Computed values

Compound, Space group, Case, Functional, Result
Cs4TlCl5, I4, +1.2% uniaxial strain along [100], MS-B86bl, theoretical smallest direct gap 4.711 eV
tetragonal perovskite RuSrO3, "I4/mcm, tetragonal", under biaxial strain of -1% in the (110) plane, PET-OMat-S (machine-learned potential), softest optical mode frequency at q = 0 (negative if unstable) -89.25 cm^-1